| Formula | Case | Functional | Remark | tr(ε_∞)/3 |
|---|---|---|---|---|
| Zr:HfO2 in the monoclinic P21/c structure at 75% cation substitution, the dopants filling consecutive adjacent cation planes normal to the polar phase's c axis | Zr24Hf8O64 cell at its equilibrium lattice parameters | GGA-PBEsol | not checked against measurements | 5.22 |
| polar orthorhombic (Pca21) ZrO2 with Ce on 18.8% of the cation sites | stress-free, one quasi-random Zr26Ce6O64 cell | r2SCAN+rVV10 | not checked against measurements | 5.41 |
| C-doped tetragonal HfO2 (P42/nmc) with 3.12% of the cation sites substituted | σ = 0, single SQS configuration, Hf31CO64 | GGA-PBEsol | not checked against measurements; the tetragonal cell is distorted, and is tetragonal only on average | 5.05 |
| Al-doped tetragonal (P42/nmc) HfO2 with Al on 6.25% of cation sites and compensating vacancies on 1.56% of O sites | in-plane lattice fixed to the polar phase's (111) plane at +1% biaxial strain, most stable orientation of this phase, one Hf30Al2O63 special quasirandom structure | DFT-LDA | not checked against measurements; the tetragonal cell is distorted, and is tetragonal only on average | 5.03 |
| monoclinic (P21/c) Hf0.5Zr0.5O2 where Y occupies 6.25% of the cation sites and F occupies 3.12% of the anion sites | σ = 0, single SQS configuration, Hf15Zr15Y2O62F2 | DFT-LDA | not checked against measurements | 5.01 |
| tetragonal (P42/nmc) HfO2 with Er on 18.8% of the cation sites and compensating vacancies on 4.69% of the O sites | stress-free, one quasi-random Hf26Er6O61 cell | DFT-LDA | not checked against measurements; the tetragonal cell is distorted, and is tetragonal only on average; the cell is held, and may deform if free; nearer to cubic than to tetragonal | 5.02 |
| Cr-doped tetragonal (P42/nmc) HfO2 with Cr on 18.8% of cation sites and compensating vacancies on 4.69% of O sites | σ = 0, single SQS configuration, Hf26Cr6O61 | GGA-PBEsol | not checked against measurements; the tetragonal cell is distorted, and is tetragonal only on average | 5.53 |
| tetragonal (P42/nmc) HfO2 with uncompensated O vacancies on 1.56% of the O sites | pseudomorphic to the polar phase's (111) plane biaxially strained by +2%, adopting its own minimum-energy orientation, Hf32O63 cell | r²SCAN | not checked against measurements; the tetragonal cell is distorted, and is tetragonal only on average | 4.81 |
| Sr-doped tetragonal (P42/nmc) HfO2 with Sr on 3.12% of cation sites and compensating vacancies on 1.56% of O sites | in-plane lattice fixed to the polar phase's (111) plane at +1% biaxial strain, most stable orientation of this phase, one Hf31SrO63 special quasirandom structure | r²SCAN | not checked against measurements; the tetragonal cell is distorted, and is tetragonal only on average | 4.65 |
| aluminum and tungsten co-doped ZrO2, monoclinic P21/c polymorph, 6.25% and 3.12% of cation sites respectively | σ = 0, single SQS configuration, Zr29Al2WO64 | r2SCAN+rVV10 | not checked against measurements | 4.85 |
| Mg-doped tetragonal (P42/nmc) ZrO2 with Mg on 3.12% of cation sites and compensating vacancies on 1.56% of O sites | in-plane lattice fixed to the polar phase's (001) plane at -3% biaxial strain, most stable orientation of this phase, one Zr31MgO63 special quasirandom structure | DFT-LDA | not checked against measurements | 5.51 |
| tetragonal (P42/nmc) ZrO2 with Sr on 6.25% of the cation sites and Mo on 6.25% of the cation sites | stress-free, one quasi-random Zr28Sr2Mo2O64 cell | HSE | not checked against measurements | 4.69 |
| Al-doped tetragonal (P42/nmc) HfO2 with Al on 12.5% of cation sites and compensating vacancies on 3.12% of O sites | in-plane lattice fixed to the polar phase's (001) plane at +2% biaxial strain, most stable orientation of this phase, one Hf28Al4O62 special quasirandom structure | GGA-PBEsol | not checked against measurements; the tetragonal cell is distorted, and is tetragonal only on average | 4.80 |
| Y+Nb co-substituted ZrO2 with the tetragonal P42/nmc structure (cation-site fractions: 6.25% Y, 6.25% Nb) | in-plane lattice fixed to the polar phase's (001) plane at 0% biaxial strain, most stable orientation of this phase, one Zr28Y2Nb2O64 special quasirandom structure | DFT-LDA | not checked against measurements | 5.56 |
| Cr-doped tetragonal (P42/nmc) ZrO2 with Cr on 12.5% of cation sites and compensating vacancies on 3.12% of O sites | σ = 0, single SQS configuration, Zr28Cr4O62 | GGA-PBEsol | not checked against measurements; the tetragonal cell is distorted, and is tetragonal only on average | 5.83 |
| Sc-doped polar orthorhombic Hf0.5Zr0.5O2 (Pca2₁) with Sc on 6.25% of cation sites and charge-compensating vacancies on 1.56% of O sites | σ = 0, single SQS configuration, Hf15Zr15Sc2O63 | GGA-PBEsol | not checked against measurements | 5.28 |
| monoclinic (P21/c) HfO2 with Si on 6.25% of cation sites, the dopants filling adjacent cation planes in turn, normal to the polar phase's b axis | Hf30Si2O64 cell at its equilibrium lattice parameters | r²SCAN | not checked against measurements | 4.46 |
| Ca-doped tetragonal (P42/nmc) HfO2 with Ca on 6.25% of cation sites and compensating vacancies on 3.12% of O sites | in-plane lattice fixed to the polar phase's (111) plane at -2% biaxial strain, most stable orientation of this phase, one Hf30Ca2O62 special quasirandom structure | r²SCAN | not checked against measurements; the tetragonal cell is distorted, and is tetragonal only on average | 4.59 |
| polar orthorhombic (Pca21) Hf0.5Zr0.5O2 with Ba on 9.38% of the cation sites and compensating vacancies on 4.69% of the O sites | stress-free, one quasi-random Zr15Hf14Ba3O61 cell | GGA-PBEsol | not checked against measurements; a more distorted form of the stress-free polar phase is lower | 5.21 |
| Sc-doped tetragonal (P42/nmc) HfO2 with Sc on 18.8% of cation sites and compensating vacancies on 4.69% of O sites | σ = 0, single SQS configuration, Hf26Sc6O61 | r2SCAN+rVV10 | not checked against measurements; the tetragonal cell is distorted, and is tetragonal only on average; nearer to cubic than to tetragonal | 4.67 |
| polar orthorhombic (Pca21) ZrO2 with Ce on 6.25% of the cation sites | stress-free, one quasi-random Zr30Ce2O64 cell | HSE | not checked against measurements | 4.75 |
| polar orthorhombic (Pca21) Hf0.5Zr0.5O2 | σ = 0, single SQS configuration, Hf16Zr16O64 | r2SCAN+rVV10 | not checked against measurements | 4.90 |
| tetragonal (P42/nmc) ZrO2 with Ge on 6.25% of the cation sites | clamped to the polar phase's (001) plane at -2% biaxial strain, in its own lowest orientation, one quasi-random Zr30Ge2O64 cell | r²SCAN | not checked against measurements | 5.02 |
| Ba-doped tetragonal (P42/nmc) HfO2 with Ba on 3.12% of cation sites and compensating vacancies on 1.56% of O sites | in-plane lattice fixed to the polar phase's (001) plane at +1% biaxial strain, most stable orientation of this phase, one Hf31BaO63 special quasirandom structure | GGA-PBEsol | not checked against measurements; the tetragonal cell is distorted, and is tetragonal only on average | 5.09 |
| Mn-doped polar orthorhombic Hf0.5Zr0.5O2 (Pca2₁) with Mn on 6.25% of cation sites and charge-compensating vacancies on 3.12% of O sites | σ = 0, single SQS configuration, Hf15Zr15Mn2O62 | GGA-PBEsol | not checked against measurements | 5.34 |
| Ni-doped tetragonal (P42/nmc) ZrO2 with Ni on 6.25% of cation sites and compensating vacancies on 3.12% of O sites | σ = 0, single SQS configuration, Zr30Ni2O62 | r²SCAN | not checked against measurements | 5.03 |
| C-doped tetragonal Hf0.5Zr0.5O2 (P42/nmc) with 6.25% of the cation sites substituted | σ = 0, single SQS configuration, Hf15Zr15C2O64 | HSE | not checked against measurements; the tetragonal cell is distorted, and is tetragonal only on average | 4.42 |
| Pb-doped tetragonal (P42/nmc) HfO2 with Pb on 6.25% of cation sites and compensating vacancies on 3.12% of O sites | σ = 0, single SQS configuration, Hf30Pb2O62 | r²SCAN | not checked against measurements; the tetragonal cell is distorted, and is tetragonal only on average | 4.78 |
| polar orthorhombic (Pca21) HfO2 with Zr on 25% of the cation sites, with the dopants filling adjacent cation planes in turn, normal to the polar phase's a axis | stress-free, Hf24Zr8O64 cell | DFT-LDA | not checked against measurements | 5.25 |
| Be-doped tetragonal (P42/nmc) Hf0.5Zr0.5O2 with Be on 9.38% of cation sites and compensating vacancies on 4.69% of O sites | σ = 0, single SQS configuration, Zr15Hf14Be3O61 | r²SCAN | not checked against measurements; the tetragonal cell is distorted, and is tetragonal only on average | 4.67 |
| tetragonal (P42/nmc) HfO2 with Ni on 6.25% of the cation sites and compensating vacancies on 3.12% of the O sites | stress-free, one quasi-random Hf30Ni2O62 cell | r²SCAN | not checked against measurements; the tetragonal cell is distorted, and is tetragonal only on average | 4.69 |
| Ba+W co-substituted ZrO2 with the tetragonal P42/nmc structure (cation-site fractions: 6.25% Ba, 6.25% W) | σ = 0, single SQS configuration, Zr28Ba2W2O64 | GGA-PBEsol | not checked against measurements; the tetragonal cell is distorted, and is tetragonal only on average | 5.56 |